DFT results

crystal & symmetry & method & remark & energy of mixing ΔE_mix (reference states: Pt5PdS12 and Pt5PdTe12, both in space group C2/m) [meV atom⁻¹] \\
\hline
Pt5PdTe6S6 & No. 8 & BEEF-vdW & doubtful: it includes the strain energy of another functional's geometry & 52.83 \\